formula  space group  system  method  remark  result
CsNb3Te6  No. 2  wavelength: 555, thickness: 200  r2SCAN  only rough, in a semimetal  ratio of the second-largest to the largest principal plasma energy 0.41
Na6Ga19N18  P3m1  -  r2SCAN  -  ratio of the second-largest to the largest principal plasma energy 1; ⟨ε_2^inter⟩ (λ = 800–2500 nm) 11.6; average C_abs/V of a small sphere in water (λ = 700–1350 nm) 28.0 μm² per μm³; average C_abs/V of a small sphere in water (λ = 400–700 nm) 14.2 μm² per μm³
MgPtSn  F-43m  -  r2SCAN  -  ratio of the second-largest to the largest principal plasma energy 1; ⟨ε_2^inter⟩ (λ = 800–2500 nm) 21.0; average C_abs/V of a small sphere in water (λ = 700–1350 nm) 2.1 μm² per μm³; average C_abs/V of a small sphere in water (λ = 400–700 nm) 42.2 μm² per μm³
BaCu2As2  I4/mmm  -  r2SCAN  -  ratio of the second-largest to the largest principal plasma energy 1
cubic perovskite barium bismuth oxide  -  -  r2SCAN  -  ratio of the second-largest to the largest principal plasma energy 1; ⟨ε_2^inter⟩ (λ = 800–2500 nm) 0.0; average C_abs/V of a small sphere in water (λ = 700–1350 nm) 40.8 μm² per μm³; average C_abs/V of a small sphere in water (λ = 400–700 nm) 4.3 μm² per μm³
PbBi2Te2  No. 164  -  r²SCAN+rVV10  only rough, in a semimetal  ratio of the second-largest to the largest principal plasma energy 1
Ba2PdP3  No. 14  -  r²SCAN+rVV10  -  ratio of the second-largest to the largest principal plasma energy 0.79
KPtB  No. 187  -  r2SCAN  -  ratio of the second-largest to the largest principal plasma energy 1; color coordinate difference a* − b* 21
BiSnTe4  No. 164  -  r²SCAN+rVV10  only rough, in a semimetal  ratio of the second-largest to the largest principal plasma energy 1
Lu2SnO2  No. 139  -  r²SCAN+rVV10  -  ratio of the second-largest to the largest principal plasma energy 1
SrBi  No. 63  -  r2SCAN  -  ratio of the second-largest to the largest principal plasma energy 0.75
Rb2Te7  P4/m  -  r²SCAN+rVV10  -  ratio of the second-largest to the largest principal plasma energy 1
Ti2Mo3S10  No. 156  -  r2SCAN  only rough, in a semimetal  ratio of the second-largest to the largest principal plasma energy 1
Cs2In3  I4/mmm  -  r2SCAN  only rough, in a semimetal  ratio of the second-largest to the largest principal plasma energy 1
RbMoO3  No. 221  -  r2SCAN  -  ratio of the second-largest to the largest principal plasma energy 1; color coordinate difference a* − b* 74
Ca3O2  No. 164  -  r²SCAN+rVV10  only rough, in a semimetal  ratio of the second-largest to the largest principal plasma energy 1
Ca2PtGe3  P6/mmm  -  r2SCAN  -  ratio of the second-largest to the largest principal plasma energy 0.77
Li2Ca5Hf10N16  No. 166  -  r²SCAN+rVV10  -  ratio of the second-largest to the largest principal plasma energy 1
Li2Ca3Hf8N12  R-3m  -  r²SCAN+rVV10  -  ratio of the second-largest to the largest principal plasma energy 1
LiPtAs  No. 216  -  r2SCAN  -  ratio of the second-largest to the largest principal plasma energy 1; ⟨ε_2^inter⟩ (λ = 800–2500 nm) 18.0; average C_abs/V of a small sphere in water (λ = 700–1350 nm) 2.6 μm² per μm³; average C_abs/V of a small sphere in water (λ = 400–700 nm) 43.1 μm² per μm³
GaSb2O6  P42/mnm  -  r2SCAN  -  ratio of the second-largest to the largest principal plasma energy 1; ⟨ε_2^inter⟩ (λ = 800–2500 nm) 1.0; average C_abs/V of a small sphere in water (λ = 700–1350 nm) 26.7 μm² per μm³; average C_abs/V of a small sphere in water (λ = 400–700 nm) 3.3 μm² per μm³
BaAc2Te3S3  No. 59  -  r²SCAN+rVV10  -  ratio of the second-largest to the largest principal plasma energy 0.98
Sc3Ti2N5  No. 12  -  r2SCAN  -  ratio of the second-largest to the largest principal plasma energy 0.97; ⟨ε_2^inter⟩ (λ = 800–2500 nm) 5.8; average C_abs/V of a small sphere in water (λ = 700–1350 nm) 24.7 μm² per μm³; average C_abs/V of a small sphere in water (λ = 400–700 nm) 14.0 μm² per μm³
LiSr2Rh  No. 225  wavelength: 633, thickness: 10  PBEsol  only rough, in a semimetal  ratio of the second-largest to the largest principal plasma energy 1
BiPo  No. 164  -  r2SCAN  only rough, in a semimetal  ratio of the second-largest to the largest principal plasma energy 1
SrPd2As2  No. 139  -  r2SCAN  -  ratio of the second-largest to the largest principal plasma energy 0.77
Na4BaTe2  R-3m  -  r²SCAN+rVV10  -  ratio of the second-largest to the largest principal plasma energy 1
SrPtSb  No. 187  -  r2SCAN  -  ratio of the second-largest to the largest principal plasma energy 1
Rb2Na3Mg2Sb6  No. 99  -  r2SCAN  -  ratio of the second-largest to the largest principal plasma energy 1
K2Pt2B  No. 108  -  r2SCAN  -  ratio of the second-largest to the largest principal plasma energy 1
Li3MgPd2Ge2  No. 122  -  r2SCAN  -  ratio of the second-largest to the largest principal plasma energy 0.99
Sr2Ca2Hg  No. 139  -  r2SCAN  -  ratio of the second-largest to the largest principal plasma energy 0.87